Computed values

| crystal | space group | method | E_f [eV atom⁻¹] | measured |
|---|---|---|---|---|
| Sr₃ZrO₅ | P4̄n2, no. 118 | r²SCAN | -3.27 | - |
| Mn₂WO₇ | C2/m, no. 12 | r2SCAN+U+rVV10 | -1.92 | - |
| Mn3Co2Si | Fd-3m | r²SCAN | -0.29 | - |
| Cu₂RhTiO₆ | P2₁, no. 4 | r²SCAN | -1.54 | - |
| La₃Ru₇ | P321, no. 150 | r²SCAN | -0.07 | - |
| MnFeB₂ | Pmmn, no. 59 | GGA-PBEsol | -0.47 | - |
| Ta₂MoC₂ | Immm, no. 71 | r²SCAN | -0.48 | - |
| MnFeGe | P3̄m1, no. 164 | r²SCAN | -0.06 | - |
| Hf2Ag3B3 | P-3m1 | r²SCAN | -0.57 | - |
| Mg₂FeScMo₂O₈ | Pmma, no. 51 | r2SCAN+U | -2.56 | - |
| B₂S₃ | C2, no. 5 | r²SCAN | -0.47 | B2S3 (phase not stated): formation enthalpy = -252 kJ/mol (298 K) |
| Mg₂Ga₂O₃ | P3̄m1, no. 164 | r²SCAN | -1.97 | - |
| CoWO₃(BO₃) | P1̄, no. 2 | r2SCAN+U | -1.95 | - |
| W₂SiO₆ | P1̄, no. 2 | r²SCAN | -2.23 | - |
| ScNiZn₃Bi₄ | Pm, no. 6 | r2SCAN+rVV10 | -0.20 | - |
| BaYAgTe₃ | Cmcm, no. 63 | r2SCAN+rVV10 | -1.49 | - |
| Hf₃MoN₆ | P6̄2m, no. 189 | r²SCAN | -1.20 | - |
| Al12W5O33 | R-3c | r²SCAN | -2.89 | - |
| ZrOSe | R3̄m, no. 166 | r2SCAN+rVV10 | -2.63 | - |
| Tl₄TiO₄ | P4/mbm, no. 127 | r²SCAN | -1.52 | - |
| MnTh₂N₃ | Immm, no. 71 | GGA-PBEsol | -1.48 | - |
| LiFeSe₂ | P4₂/mcm, no. 132 | r2SCAN+rVV10 | -0.65 | - |
| AlSiO2N | Cc | r²SCAN | -2.35 | - |
| BaLaMnF7 | P21/c | HSE | -3.82 | - |